Simulation summary

## Mg$_2$Cd$_3$SeTe$_4$ (R3m), (11$\bar{2}$0) slab, 6.8 Å film
HSE12 results
ionization potential (IP): 6.15 eV

## SrMg$_2$As$_2$ (P$\bar{3}$m1), (11$\bar{2}$0) slab, 17.6 Å film
HSE06 results
ionization potential (IP): 4.62 eV